DFT results

reaction in which Al(CH₃) inserts into the bond between ClH₂Si and chlorine; CCSD(T) at the basis limit; binding energy of the complex 8.25 kJ/mol; insertion barrier 26.29 kJ/mol; reaction energy -180.31 kJ/mol
the insertion of AlH into H3Ge-OH; ωB97M-V (PySCF); binding energy of the complex 57.22 kJ/mol
SiH(NH₂) + H₃Si–PH₂ insertion reaction; CCSD(T) at the basis limit; binding energy of the complex 14.91 kJ/mol; insertion barrier 44.65 kJ/mol; reaction energy -151.45 kJ/mol
SiF₂ + H₃Si–PH₂ insertion reaction; CCSD(T) (PySCF, basis: cc-pV(T+d)Z); binding energy of the complex 6.82 kJ/mol
SiH(SiH₃) + H₃Si–PH₂ insertion reaction; CCSD(T) at the basis limit; binding energy of the complex 113.77 kJ/mol; insertion barrier -31.86 kJ/mol; reaction energy -234.45 kJ/mol